Simulation summary

crystal  space group  case  theory  result
GaIn5PSb5  No. 8  Cd replacing In (site 1 of 5), 1/15 substitution  r2SCAN  lattice constant a 14.91 Å; lattice constant b 4.485 Å; lattice constant c 12.80 Å; mean distance from the doped site to its 4 nearest neighbours 2.808 Å; change in volume per atom -0.672 %
ZrHg3S2Cl6  No. 14  Cd replacing Hg (site 1 of 2), 1/6 substitution  PBEsol  lattice constant a 6.591 Å; lattice constant b 7.357 Å; lattice constant c 13.16 Å; mean distance from the doped site to its 2 nearest neighbours 2.511 Å; change in volume per atom -2.022 %
zinc-blende CdSe  -  Te replacing Cd, doped with 6.25% tellurium  HSE06  lattice constant a 6.180 Å; mean distance from the doped site to its 4 nearest neighbours 2.964 Å; change in volume per atom 1.765 %
Pd4Pt4Mg  No. 139  -  r2SCAN  lattice constant a 8.399 Å; lattice constant c 3.856 Å; density 15.02 g/cm³; mean distance to the nearest neighbour 2.755 Å; shortest distance between two atoms 2.753 Å
BiTi2Sc2Sb  No. 107  Sn replacing Sb, 1/5 substitution  r2SCAN  lattice constant a 4.083 Å; lattice constant c 15.54 Å; mean distance from the doped site to its 9 nearest neighbours 2.918 Å; change in volume per atom 0.322 %
InSiTe3  -  two-dimensional crystal  r2SCAN  lattice constant a 7.111 Å; height between the outermost atoms 3.782 Å
In2CuAgSe4  No. 121  -  r2SCAN  lattice constant a 5.952 Å; lattice constant c 11.84 Å
RaI4  No. 2  Br replacing I (site 2 of 4), 1/24 substitution  r2SCAN  lattice constant a 5.850 Å; lattice constant b 8.936 Å; lattice constant c 9.295 Å; mean distance from the doped site to its nearest neighbour 3.306 Å; change in volume per atom -0.892 %